DFT results

diamond cubic Si (space group Fd-3m), Bi on Si's site next to Te on Si's site, charge 0, spin 1/2, about C3v symmetry
functional: DD-PBE0 on HSE06 geometries
remark: probably depends on the cell's size
net spin on all the Bi atoms: 0.01 electrons
net spin on all the Si atoms: 0.96 electrons
net spin on all the Te atoms: 0.03 electrons